Q: What does DFT-r2SCAN give for an O atom (bonded to 1 In and 2 Ga; 3.14 Å from the defect) at an O vacancy (charge +2; the missing O was bonded to 3 In and 1 Ga; nearest metals Ga at 2.1 Å, In at 2.3 Å, In at 2.4 Å, In at 2.5 Å and Zn at 3.1 Å) in InGaZnO4 (amorphous) (remark: not checked against measurements; a learned potential made the glass; includes a lasting rearrangement of the glass; without the cell's charged background, about 0.2 eV higher per unit of positive charge; with the core hole its sign may differ)?
A: The O 1s XPS binding energy shift (initial-state approximation) referenced to the mean of all O sites in the defect-free film is 0.01 eV and the O 1s BE shift (initial state only, same atom, defective minus pristine) is 0.22 eV.